Calculated properties

We ran DFT (PBEsol) on Fe2Co2Ni (space group R3m) (on the lattice of Fe2Co2Pt) and found that its calculated E<sub>g</sub> is 0.00 eV. When Ga<sub>4</sub>As<sub>3</sub>P (space group Cm) ((001) in-plane biaxial strain of -3%) is calculated with r2SCAN+D3(BJ), the harmonic mean of the directional hole effective masses is 0.215 m₀, the strain energy per atom is 20.05 meV/atom and the average in-plane normal stress (+ tensile, − compressive) is -5.082 GPa. We ran DFT (PBE) on AuInSSe (space group R3m) and found that its a is 3.950 Å, its c-axis lattice parameter is 19.03 Å, its density ρ is 8.193 g/cc, its avg. NN distance r<sub>NN</sub> is 2.749 Å, its d<sub>min</sub>(In–first shell) is 2.745 Å and its d<sub>max</sub> from In to its first coordination shell is 2.859 Å. When Ti<sub>4</sub>NbN<sub>5</sub> (space group R-3m) is calculated with PET-OMAD-S (machine-learned potential), the E<sub>form</sub> is -1.81 eV per atom. We ran DFT (PBEsol) on GeSi<sub>2</sub>N<sub>4</sub> (space group Pm) ((100) in-plane biaxial strain of -3%) and found that its volume per atom is 10.7 Å³ per atom. When Al<sub>3</sub>PAs<sub>2</sub> (space group Imm2) is calculated with DFT (PBE), the E<sub>form</sub> is -0.53 eV per atom. When Ir2NiCoAl8 (space group C222) is calculated with DFT (PBEsol), the density ρ is 6.653 g/cc, the avg. NN distance r<sub>NN</sub> is 2.507 Å, the a is 5.192 Å, the unit cell dimension b is 8.307 Å, the c-axis lattice parameter is 8.309 Å and the mean Co-site bond distance (CN = 10) is 2.522 Å. We ran DFT (PBE) on TaV2MoO6 (space group R3) (+1% uniaxial strain along [0001]) and found that its net magnetic moment μ is 0.31 μB/atom. When CuInC<sub>2</sub>O<sub>6</sub> (space group R-3) ((0001) in-plane biaxial strain of +2.25%) is calculated with DFT (PBE), the volume per atom is 11.1 Å³ per atom. We ran PET-OMAD-S (machine-learned potential) on CuGaAsCl (space group I212121) (at 4 GPa) and found that its volume per atom is 20.0 Å³ per atom. When wurtzite SiGe (-1% uniaxial strain parallel to [1-100]) is calculated with PET-MAD-S 1.6 (machine-learned potential), the volume per atom is 21.3 Å³ per atom. We ran DFT (PBE) on Ca<sub>2</sub>Pb<sub>3</sub>SnSb<sub>2</sub> (space group P-4m2) (strained +1.5% in shear between [110] and [001]) and found that its avg. NN distance r<sub>NN</sub> is 3.403 Å, its d<sub>min</sub>(Sn–first shell) is 3.389 Å and its d<sub>max</sub> from Sn to its first coordination shell is 3.507 Å. When Zr<sub>3</sub>WGe<sub>3</sub>Si<sub>5</sub> (space group P2) is calculated with DFT (PBE), the volume per atom is 16.4 Å³ per atom. We ran DFT (PBEsol) on MgCdS<sub>2</sub> (space group R3m) ((0001) in-plane biaxial strain of -1%) and found that its a is 4.024 Å, its c-axis lattice parameter is 20.00 Å, its density ρ is 3.567 g/cc, its avg. NN distance r<sub>NN</sub> is 2.458 Å, its d<sub>min</sub>(Mg–first shell) is 2.440 Å and its d<sub>max</sub> from Mg to its first coordination shell is 2.448 Å. When WMo3S4Se4 (space group Pm) (+1% biaxial strain in the (001) plane) is calculated with HSE06@PBE, the calculated direct band gap is 1.541 eV. We ran DFT (PBE) on Ga<sub>6</sub>P<sub>3</sub>AsSb<sub>2</sub> (space group Pm) (remark: doubtful: it includes the strain energy of another functional's geometry) and found that its E<sub>form</sub> is -0.26 eV per atom.